[r2SCAN+rVV10] bare (0001) face of ruthenium, trimethylaluminium adsorbed on a full inhibitor layer of (dimethylamino)trimethylsilane (bound by SiMe3(NMe2) → SiC5H14N* + ½ H2; 1.9 per nm²), less one molecule per cell,, 1.57 nm² periodic slab model (remark: not checked against measurements): energy of molecular adsorption, with negative values meaning bound = -1.94 eV
[r2SCAN+rVV10] PSG with a cation fraction P/(P + Si) of 1/9 (model Si32P4O74), reaction P-O + HCl → P-Cl + H-O of one molecule with one P-O bond, in the cleavage product of an individual 1.6 Å P–O bond chosen for a low-lying transition state, target P bearing 4 O, departing O shared by 2 P, bridging angle 133° (remark: the glass is a bond-switching model): net atomic charge on the attacked P (Bader) = 3.57 e, net atomic charge of the leaving O from Bader analysis = -1.47 e, AIM charge on the chlorine atom from the reactant molecule = -0.60 e, q_Bader(transferred H) = 0.69 e
[ωB97M-V//ωB97X-D3(BJ)] gas-phase dissociative electron attachment e⁻ + GeCl2(OMe) → GeCl(OMe) + Cl⁻ (remark: not checked against measurements): 0 K thermochemical threshold energy = -1.80 eV
[PBEsol + Boltzmann transport with a constant mean free path] YPtIn (P-62m), r2SCAN lattice parameters and atomic positions (remark: not checked against measurements): transverse orbital magnetoresistance Δρ/ρ at Bλ = 100 T nm (averaged over three axes) = 2.4 %, transverse orbital magnetoresistance Δρ/ρ at Bλ = 1000 T nm (averaged over three axes) = 52 %, longitudinal orbital MR (three-axis average, field × mean free path = 100 T nm) = 1.1 %, longitudinal orbital MR (three-axis average, field × mean free path = 1000 T nm) = 19 %
[ωB97X-D3(BJ)] gaseous GeOBr⁺, singlet, rearranged, cation of: bromooxogermanium: Ge Hirshfeld charge = 0.85 e, O Hirshfeld charge = -0.20 e, Br Hirshfeld charge = 0.35 e
[CCSD(T)//ωB97X-D3(BJ)] gas-phase fragmentation of Si(SiCl3) into atomic silicon and SiCl3 (remark: not checked against measurements): bond dissociation energy D_0 = 2.69 eV
[DD-RSH-CAM] α-BeO, carbon-for-oxygen substitution (remark: this charge state isn't settled): nearest-neighbor C-Be distance (charge state -2) = 1.66 angstrom, carbon displacement from the lattice site in the -2 charge state = 0.12 angstrom
[ωB97X-D3(BJ)] encounter complex for gas-phase conversion of AlF3 and AlH(CH3)2 into AlHF2 and Al(CH3)2F by ligand exchange, multiplicity: singlet: d(Al–F) for the bond formed by the reaction = 1.84 angstrom, Mayer bond order of the new Al–F bond made by the reaction = 0.54
[CCSD(T)//ωB97X-D3(BJ)] the gas-phase dissociative ionization e⁻ + H2SO4 → HOSO3⁺ + H + 2 e⁻, parent molecule: sulfuric acid (remark: not checked against measurements): 0 K thermochemical threshold energy = 16.42 eV
[r2SCAN meta-GGA] ferroelectric orthorhombic HfO2, palladium-for-hafnium substitution (remark: this charge state isn't settled): Q_Bader(Pd), q = -2 = 1.08 e
[r2SCAN meta-GGA] diffusion of the Al self-interstitial in bulk CsCl-type IrAl (remark: not checked against measurements): barrier to migration = 0.58 eV
[harmonic transition-state theory on rev-vdW-DF2] Rh(CH2CHCH2)* + O* -> Rh(CH2CHCH)* + OH* on Rh (211) (remark: this method missed its lab check on barriers): log10(k_f/s⁻¹) at 200 °C, per site at unit coverages = 0.5, log10(k_f/s⁻¹) at 300 °C, per site at unit coverages = 2.6, log10(k_f/s⁻¹) at 400 °C, per site at unit coverages = 4.1, log10 of the reverse rate coefficient in s⁻¹ per surface site at 300 °C, for unit coverages of the reacting species = 1.4
[PBEsol (partly with r2SCAN force constants) + T-matrix and Boltzmann transport] corundum (Al2O3), beryllium-for-aluminum substitution, charge state +3, off-center Be, free-carrier scattering neglected, defect concentration 1×10²⁰ cm⁻³, 300 K, RTA (remark: the same calculation in r2SCAN missed its lab check on dopants that give free carriers; the defect's scattering is probably a little low): frequency below which phonons contribute 50% of κ_L = 3.8 THz, phonon mean free path ℓ at which the normalised accumulated κ is 50% = 50 nm
[PBEsol + non-self-consistent spin-orbit coupling on rescaled r2SCAN geometries] ZrN (Fm-3m), unsupported (100) film with a thickness of 0.92 nm, made, 4-layer slab at 300 K, current in the [011] direction (remark: not checked against measurements): Sharvin conductance per unit width = 12.4 G₀/nm, specific ballistic conductance G_b/A = 1.06 ×10¹⁵ S/m², (G_bal/A)/(G_bal/A)_bulk = 0.929, ratio of electrical conductivity to that of the bulk for a common constant relaxation time = 0.774
[r2SCAN-D4//ωB97X-D3(BJ)] gas-phase ion-pair formation e⁻ + pyridine → C5H4N⁺ (SMILES [c]1ccncc1) + H⁻ + e⁻ (remark: not checked against measurements): 0 K thermochemical threshold energy = 12.22 eV
[optB88-vdW//r2SCAN+rVV10] bare (111) face of copper, reaction HfCp(NMe2)3 → C11H22HfN3* + H* (by C-H scission; HfCp(NMe2)3 = (cyclopentadienyl)tris(dimethylamido)hafnium) at a full inhibitor layer of acetylacetone (enol) (bound by Hacac → C5H7O2* + ½ H2; 2.7 per nm²), 1.48 nm² periodic slab model (remark: not checked against measurements; a product has no bond to the surface, and might desorb; the inhibitors move aside, over an unknown barrier): final-state energy with products adsorbed, relative to reactants at infinite separation = 0.07 eV
[r2SCAN meta-GGA] interstitial F in amorphous In-Ga-Zn oxide (In:Ga:Zn = 2:1:2), charge -1, as a fluoride ion, with F bonded to Ga at 1.95 Å, Zn at 1.95 Å, Zn at 2.25 Å (remark: a learned potential made the glass): ω_max of the defect (harmonic, host fixed) = 471 cm-1, Bader charge of that F = -0.79 e
[PW6B95-D3(BJ)//ωB97X-D3(BJ)] the reactant complex of the gas-phase ligand exchange TiF4 + SiH3N(CH3)2 → Ti(N(CH3)2)F3 + SiH3F, singlet (remark: not checked against measurements): enthalpy change from the free reactants at 298 K = -64.8 kJ mol⁻¹
[r2SCAN meta-GGA] vacant O site near the boundary between non-crystalline Al2O3 and non-crystalline SiO2, a-SiO2 side, 5.9 Å from interface 1, site with 2 Si nearest neighbors, Fermi level at the valence band maximum of a-Al2O3, O2 molecule reference (remark: one site in one model; not checked against measurements): formation energy of the defect with charge q = 0 = 6.49 eV
[r2SCAN + Boltzmann transport with a constant relaxation time] Cu3Au-type ZrIr3, r2SCAN lattice parameters and atomic positions (remark: this method missed its lab check on Hall coefficients for a constant mean free path): ordinary R_H at 295 K (low-field limit, negative if electron-like) = 2.28 ×10⁻¹⁰ m³/C
[RPBE//rev-vdW-DF2] the reaction Ni(tmeda)Cl* → NiCl* + tmeda* on Al/Ni-terminated NiAl(110), tmeda: tetramethylethylenediamine: barrier height from the adsorbed reactant to the transition state = 0.53 eV
[scalar-relativistic r2SCAN] single gas-phase pair of neutral Si and Rh atoms, sign convention: + for a positive Rh end, state: lowest found: dipole moment with the atoms 0.2 Å apart = -0.22 D, dipole moment with the atoms 0.25 Å apart = -1.32 D, dipole moment with the atoms 0.3 Å apart = -2.24 D, dipole moment with the atoms 0.35 Å apart = -2.22 D, dipole moment with the atoms 0.4 Å apart = -0.25 D, dipole moment with the atoms 0.45 Å apart = -0.20 D
[ωB97M-V//ωB97X-D3(BJ)] electron-impact dissociative attachment of CF3CH2I gas forming CF3CH2 and I⁻, parent molecule: 1,1,1-trifluoro-2-iodoethane (remark: not checked against measurements): 0 K thermochemical threshold energy = -0.66 eV
[B3LYP-D4/C-PCM] INT2 for Si–Ge bond cleavage in Si(GeH3)F2-GeH3 (SiGe cluster model) by aqueous HF2⁻, 3 further explicit waters, etchant at 1 mol/L, associative path; at this point: adduct: d(Si–Ge) for the bond to the leaving group = 2.480 angstrom
[transition-state theory on r2SCAN+rVV10] amorphous Ta2O5 with 4.7 OH per nm², reaction [C4H9O3P]H* + MoO2Cl2 → [C4H9O3P]MoO2Cl* + HCl at a full inhibitor layer of butylphosphonic acid (bound by BuPO3H2 + OH* → PC4H10O3* + H2O; 4.7 per nm²), 1.27 nm² cell, gas at 10 Pa (remark: not checked against measurements; one patch of a glass that a learned potential made; the slab has a lower form; with estimated vibrations): log10 of the net turnover frequency in s⁻¹ at 250 °C, neglecting competing reactions = -5.8, log10 of the net turnover frequency in s⁻¹ at 400 °C, neglecting competing reactions = -4.5, log10 of the net turnover frequency in s⁻¹ at 550 °C, neglecting competing reactions = -3.6
[ωB97M-V//ωB97X-D3(BJ)] gas-phase dissociative ionization e⁻ + allyl → CH2=C=CH2 + H⁺ + 2 e⁻, parent molecule: allyl radical (remark: not checked against measurements): 0 K thermochemical threshold energy = 15.83 eV
[r2SCAN+rVV10//rev-vdW-DF2] reaction Mo((CH3)3CN)2(N(CH3)2)2* → Mo((CH3)3CN)2(CH3NCH2)(N(CH3)2)* + H* on Si-terminated hexagonal MoSi2(10-11) (remark: the same calculation in rev-vdW-DF2 missed its lab check; further bonds break past the saddle): barrier height from the adsorbed reactant to the transition state = 1.21 eV, transition-state energy relative to the gas-phase reactant = -1.60 eV
[B3LYP-D4/C-PCM] H2O2-mediated oxidation of the SiGe model compound SiH(GeH3)2–H at the Si–H bond in water, stepwise oxidation mechanism, 3 additional explicit waters, etchant concentration 1 mol/L (remark: this method missed its lab check): ΔG(lower → upper point) at T = 25 °C using the barrier-determining pair from ωB97M-V = 137.9 kJ mol⁻¹
[r2SCAN+rVV10 on r2SCAN geometries] Cu interstitial in hydrogenated amorphous silicon (a-Si:H, 10 at.% H), q = +1 e, Fermi level in mid-gap, arithmetic mean over the global-minimum sites of the cells (remark: not checked against measurements; a learned potential made the glass; the glass settled further in some cells): solution energy referenced to bulk Cu = 0.13 eV, solution energy relative to an isolated Cu atom = -4.00 eV
[ωB97M-V/SMD//B3LYP-D4 with no outer waters] aqueous conversion of [In(C6H8N3O2)(H2O)3]²⁺ (octahedral, singlet, ligand bound by 1 amine N, 1 carboxyl O and 1 ring N, protonated at ring N) to [In(C6H8N3O2)(H2O)4]²⁺ (pentagonal bipyramidal, singlet, ligand bound by 1 amine N, 1 carboxyl O and 1 ring N, protonated at ring N), balanced by liquid water; ligand, in any protonation state: L-histidinate (remark: not checked against measurements): standard free energy change ΔG° at 25 °C = 12.2 kJ mol⁻¹
[PBEsol ΔSCF on r2SCAN+rVV10 geometries] Si0.5Ge0.5(100) surface with OH bound to the Si atom and H to the Ge atom of each dimer, on alternating sides of the row, Cl atom (bonded to Mo; one of 2 alike) of intact adsorbed MoO2Cl2, adsorbate coverage of 0.82 per nm² (remark: its lab check passed, but had no case like this; one random arrangement of the alloy; at best metastable, as a reacted form is lower; less sure, as electrons probably drifted into a level that the hole pulls down): chlorine 2p3/2 ionisation energy referred to the adsorbate-free surface's vacuum level after calibration against a single measured line = 204.01 eV
[r2SCAN meta-GGA] GaAs (F-43m), constant hydrostatic P = 8 GPa, tension ∥ [111], other σ_ij relaxed, σ and ε referenced to the state under P alone: transverse strain ε_⊥ orthogonal to [1-10] and the load under an applied tensile strain of 1% = -0.2 %, transverse strain ε_⊥ orthogonal to [1-10] and the load under an applied tensile strain of 2.5% = -0.6 %, transverse strain ε_⊥ orthogonal to [1-10] and the load under an applied tensile strain of 5% = -1.1 %, transverse strain ε_⊥ orthogonal to [1-10] and the load under an applied tensile strain of 7.5% = -1.5 %, transverse strain ε_⊥ orthogonal to [1-10] and the load under an applied tensile strain of 10% = -1.9 %, transverse strain ε_⊥ orthogonal to [1-10] and the load under an applied tensile strain of 12.5% = -2.2 %